First-principles data

Q: What does PET-OMat-S (machine-learned potential) give for Sr2TiRuO6 (P4/mmm) (-1.5% biaxial strain in the (001) plane)?
A: The energy relative to the unstrained cell is 5.508 meV/atom and the mean in-plane stress, positive in tension is -4.868 GPa.

Task: estimate the PET-OMAD-S (machine-learned potential) result for cubic barium metatitanate (Pm$\bar{3}$m) ((001)-plane biaxial strain: +1%).
Answer: energy relative to the unstrained cell 2.463 meV/atom and mean in-plane stress, positive in tension 3.099 GPa

Q: What does SevenNet-0 (machine-learned potential) give for Ti$_3$Co$_3$Ge$_2$Si (P$\bar{6}$) ((0001)-plane biaxial strain: +2%)?
A: The energy relative to the unstrained cell is 4.478 meV/atom and the mean in-plane stress, positive in tension is 2.468 GPa.

Task: estimate the PET-OMAD-S+D3(BJ) (machine-learned potential) result for 3R-tungsten(IV) sulfide ((0001) in-plane biaxial strain of -3.6%, no out-of-plane cell relaxation).
Answer: energy relative to the unstrained cell 49.20 meV/atom and mean in-plane stress, positive in tension -14.29 GPa

Task: estimate the DFT (PBEsol) result for Co$_2$InSb (P2$_1$) (+1.5% strain along [001], no Poisson relaxation).
Answer: energy relative to the unstrained cell 2.048 meV/atom and uniaxial stress, positive in tension 2.913 GPa

Q: What does GFN1-xTB (tight binding) give for MnP-type nickel monosilicide (Pnma) ((001)-plane biaxial strain: -1%) (remark: doubtful: it relaxed to a cell whose proportions differ from the given one's by over 8%)?
A: The energy relative to the unstrained cell is 1.323 meV/atom and the mean in-plane stress, positive in tension is -1.437 GPa.

Task: estimate the revPBE result for potassium metaniobate (KNbO$_3$) (Amm2) ((100)-plane biaxial strain: -0.75%) (remark: doubtful: it includes the strain energy of another functional's geometry).
Answer: energy relative to the unstrained cell 8.612 meV/atom

Task: estimate the DFT (PBEsol) result for CdZn3S3Se (Pm) (+1.5% biaxial strain in the (001) plane).
Answer: energy relative to the unstrained cell 3.129 meV/atom and mean in-plane stress, positive in tension 1.704 GPa

Q: What does MACE-MPA-0 (machine-learned potential) give for Cd$_3$MnAs$_2$I$_2$ (P3m1) ([1$\bar{1}$00] axis strained uniaxially by +2%)?
A: The energy relative to the unstrained cell is 0.784 meV/atom and the uniaxial stress, positive in tension is 0.584 GPa.

Q: What does DFT (PBEsol) give for GaAlSb$_2$ (R3m) ((0001) in-plane biaxial strain of +2.4%, no out-of-plane cell relaxation)?
A: The energy relative to the unstrained cell is 12.38 meV/atom and the mean in-plane stress, positive in tension is 2.756 GPa.

Task: estimate the DFT (PBE) result for stannite Cu2HgSnSe4 (I-42m) (+2.25% shear strain between [001] and [110]).
Answer: energy relative to the unstrained cell 1.160 meV/atom and shear stress 0.636 GPa

Task: estimate the SevenNet-l3i5 (machine-learned potential) result for PbZnSe$_2$ (R$\bar{3}$m) ((0001)-plane biaxial strain: -1.2%).
Answer: energy relative to the unstrained cell 1.882 meV/atom and mean in-plane stress, positive in tension -1.049 GPa

Q: What does DFT (PBE) give for BiInGa$_2$O$_6$ (R3) (shear strain of +3.6% between the [1$\bar{1}$00] and [0001] directions)?
A: The energy relative to the unstrained cell is 2.617 meV/atom and the shear stress is 1.819 GPa.

Task: estimate the CHGNet 0.3.0 (machine-learned potential) result for Y$_3$TaO$_7$ (C222$_1$) ([010] axis strained uniaxially by -1%).
Answer: energy relative to the unstrained cell 0.762 meV/atom and uniaxial stress, positive in tension -1.823 GPa

Q: What does Tersoff (force field) give for Si$_4$C (Cm) ((0001)-plane biaxial strain: -0.5%)?
A: The energy relative to the unstrained cell is 0.589 meV/atom and the mean in-plane stress, positive in tension is -1.209 GPa.

Task: estimate the DFT (PBEsol) result for In$_3$P$_2$As (Cm) ((001)-plane biaxial strain: -3%).
Answer: energy relative to the unstrained cell 18.68 meV/atom and mean in-plane stress, positive in tension -3.825 GPa

Task: estimate the DFT-LDA result for boron monophosphide (BP) (P$\bar{6}$m2) ((0001)-plane biaxial strain: +2%).
Answer: energy relative to the unstrained cell 19.83 meV/atom and mean in-plane stress, positive in tension 9.941 GPa

Q: What does r2SCAN meta-GGA give for SrSbP (P4/nmm) ((001) in-plane biaxial strain of +2.4%, no out-of-plane cell relaxation)?
A: The energy relative to the unstrained cell is 11.98 meV/atom and the mean in-plane stress, positive in tension is 2.622 GPa.

Task: estimate the DFT (PBEsol) result for SnSi3O8 (C2) (+1.5% biaxial strain in the (001) plane).
Answer: energy relative to the unstrained cell 0.253 meV/atom and mean in-plane stress, positive in tension 0.443 GPa

Q: What does r2SCAN meta-GGA give for Li$_2$MgZrO$_4$ (I$\bar{4}$m2) ([001] axis strained uniaxially by +1.6%)?
A: The energy relative to the unstrained cell is 0.718 meV/atom and the uniaxial stress, positive in tension is 1.416 GPa.

Task: estimate the DFT-LDA result for Sr2MoCrO6 (P4/mmm) (+2% biaxial strain in the (001) plane) (remark: not the ground state; doubtful).
Answer: energy relative to the unstrained cell 10.01 meV/atom

Task: estimate the r2SCAN meta-GGA result for MgCdGa2Al2O8 (Imm2) (+1% uniaxial strain along [100]).
Answer: energy relative to the unstrained cell 0.672 meV/atom and uniaxial stress, positive in tension 2.170 GPa

Task: estimate the DFT (PBE) result for CuIn$_4$ (I4/mmm) ([001] axis strained uniaxially by +1%) (remark: doubtful).
Answer: energy relative to the unstrained cell 0.109 meV/atom

Task: estimate the GFN1-xTB (tight binding) result for SnSi7 (R3) (-3% biaxial strain in the (11-20) plane).
Answer: energy relative to the unstrained cell 19.53 meV/atom and mean in-plane stress, positive in tension -5.158 GPa

Task: estimate the Stillinger-Weber (force field) result for Zn$_8$Se$_7$Te (R3m) ([0001] axis strained uniaxially by +1.5%).
Answer: energy relative to the unstrained cell 1.353 meV/atom and uniaxial stress, positive in tension 1.245 GPa

Q: What does rev-vdW-DF2 give for Pb$_4$SeTe$_3$ (R$\bar{3}$m) ([11$\bar{2}$0] axis strained uniaxially by +3%)?
A: The energy relative to the unstrained cell is 4.306 meV/atom and the uniaxial stress, positive in tension is 1.345 GPa.

Task: estimate the PET-OMat-S (machine-learned potential) result for HgZnSe$_2$ (P3m1) ([1$\bar{1}$00] axis strained uniaxially by +1.2%).
Answer: energy relative to the unstrained cell 0.619 meV/atom and uniaxial stress, positive in tension 0.608 GPa

Q: What does DFT (PBE) give for CaBe$_2$CS (P3m1) ((0001) in-plane biaxial strain of +3.6%, no out-of-plane cell relaxation)?
A: The energy relative to the unstrained cell is 22.39 meV/atom and the mean in-plane stress, positive in tension is 7.152 GPa.

Task: estimate the PET-OMat-S (machine-learned potential) result for Ga$_3$Al$_3$N$_3$As$_2$P (P31m) ((0001)-plane biaxial strain: -1.2%).
Answer: energy relative to the unstrained cell 2.508 meV/atom and mean in-plane stress, positive in tension -1.980 GPa

Task: estimate the rigid-ion Morse (force field) result for MgZnAl$_4$O$_8$ (F$\bar{4}$3m) ((111)-plane biaxial strain: -0.75%).
Answer: energy relative to the unstrained cell 1.413 meV/atom and mean in-plane stress, positive in tension -3.260 GPa

Task: estimate the DFT (PBEsol) result for Ta$_2$Nb$_2$AsP$_3$ (C2) ([010] axis strained uniaxially by -2%).
Answer: energy relative to the unstrained cell 4.711 meV/atom and uniaxial stress, positive in tension -4.645 GPa

Task: estimate the PET-OMat-S (machine-learned potential) result for chalcopyrite copper indium disulfide (I$\bar{4}$2d) ((100)-plane biaxial strain: -2%).
Answer: energy relative to the unstrained cell 3.809 meV/atom and mean in-plane stress, positive in tension -1.408 GPa